DFT results

- BaCoC2O6 (R-3m), spins alternating (10-10) planes: HSE12s net moment 0.0 μB per atom
- HfSn3S6Se2 (P3m1): HSE06+D3 lattice constant a 3.681 Å, lattice constant c 24.73 Å, density 5.064 g/cm³, mean distance to the nearest neighbour 2.586 Å, shortest distance from Hf to its first shell of neighbours 2.547 Å, longest distance from Hf to its first shell of neighbours 2.547 Å
- Li2Ta2SeS3 (P3m1, trigonal): LDA hole mass (harmonic mean over directions) 0.598 m_e
- NbCo4Al3 (I4/mmm, tetragonal), +1% biaxial strain in the (001) plane: PBEsol density of states within about 0.2 eV of the Fermi level 0.438 states/eV per atom, spin polarisation near the Fermi level 52.13 %, largest spin moment on one atom 0.572 μB, energy relative to the unstrained cell 2.031 meV/atom, mean in-plane stress, positive in tension 2.914 GPa
- Kr (Fm-3m), at 2 GPa: HISS theoretical smallest direct gap 9.486 eV [measured: Kr (solid, Fm-3m) at ambient pressure: band gap 11.7 eV]
- Mg2Mn2S3Se (Cm, monoclinic): SevenNet-0+D3(BJ) (machine-learned potential) bulk modulus 54 GPa
- Hf2FeN (P63/mmc): rVV10 density of states within about 0.2 eV of the Fermi level 0.427 states/eV per atom, spin polarisation near the Fermi level 5.56 %, largest spin moment on one atom 1.271 μB
- VCu3 (P63/mmc): LDA (remark: not the ground state) density of states within about 0.2 eV of the Fermi level 1.044 states/eV per atom, spin polarisation near the Fermi level -3.89 %, largest spin moment on one atom 0.786 μB
- CrAu5 (C2/m): PET-OMat-S (machine-learned potential) bulk modulus 63 GPa
- In2Ti2O7 (C2/m, monoclinic): vdW-DF transverse speed of sound in a polycrystal 2.922 km/s, elastic Debye temperature 399.8 K
- barium carbide (BaC2) (C2/m, monoclinic): PBEsol mean distance from the Ba site to its 10 nearest neighbours 3.167 Å
- Ca2MnBiO6 (C2/m, monoclinic): MACE-MPA-0 (machine-learned potential) lowest optical phonon at the zone centre (negative if imaginary) -59.91 cm⁻¹